DFT results

GFN1-xTB (tight binding) predicts that B$_4$P$_2$AsSb [Pmm2] (remark: without LO-TO splitting) has a highest zone-center phonon frequency of 743 cm⁻¹.